First-principles data

2H-barium nickel trioxide (#194), +3% biaxial (0001) strain at constant perpendicular cell length; r2SCAN; strain-induced change in total energy 16.02 meV per atom; average in-plane stress (σxx + σyy)/2 (tensile > 0) 6.003 GPa
tetragonal AlAs₂Ga₂P (#119), ε = +3% along [100], all other strain components zero; LDA; strain-induced change in total energy 8.622 meV per atom; uniaxial stress (tension positive) 4.190 GPa
tetragonal GaNbZn₂ (#123), ε = -2.25% along [100], all other strain components zero; PET-OMat-S (machine-learned potential); strain-induced change in total energy 5.660 meV per atom; uniaxial stress (tension positive) -5.254 GPa
monoclinic Br₃Pb (#12), applied [100]–[010] shear of +2.25%; rVV10; strain-induced change in total energy 0.568 meV per atom; tangential stress 0.236 GPa
rhombohedral rubidium hexachlorozirconate (#148), +3.6% biaxial strain parallel to (112̄0); PET-MAD-S 1.6+D3(BJ) (machine-learned potential); strain-induced change in total energy 5.178 meV per atom; average in-plane stress (σxx + σyy)/2 (tensile > 0) 0.771 GPa
MgCdS2 (P-4m2), -2.4% biaxial strain in the (001) plane; PET-OMat-S+D3(BJ) (machine-learned potential); strain-induced change in total energy 4.206 meV per atom; average in-plane stress (σxx + σyy)/2 (tensile > 0) -1.204 GPa
wolframite-type scandium orthoniobate (#13), +3% biaxial strain parallel to (001); r2SCAN-L; strain-induced change in total energy 17.11 meV per atom; average in-plane stress (σxx + σyy)/2 (tensile > 0) 7.916 GPa
orthorhombic CuMgO₂ (#67), -3% [010] uniaxial strain; SevenNet-0 (machine-learned potential); strain-induced change in total energy 5.716 meV per atom; uniaxial stress (tension positive) -6.607 GPa
orthorhombic F₂HNa₃ (#71), +1.6% [001] uniaxial strain; PBEsol; strain-induced change in total energy 0.632 meV per atom; uniaxial stress (tension positive) 0.983 GPa
Sc3ZnAl2 (P4/mmm), +3% biaxial strain in the (110) plane, other dimensions held; MACE-MPA-0 (machine-learned potential); strain-induced change in total energy 18.64 meV per atom; average in-plane stress (σxx + σyy)/2 (tensile > 0) 4.713 GPa
monoclinic CsI₂ (#12), applied [010]–[100] shear of +4.5%; LDA; strain-induced change in total energy 0.847 meV per atom; tangential stress 0.125 GPa
rhombohedral gallium monosulfide (#166), applied [112̄0]–[0001] shear of +2.25%; rVV10; strain-induced change in total energy 0.342 meV per atom; tangential stress 0.216 GPa